Simulation summary

1. N2 Ti3 Zr1 [No. 38], (010) surface plane, film thickness 10.4 Å: r2SCAN mean density of states in a window of roughly ±0.2 eV centred on EF 0.685 states/eV per atom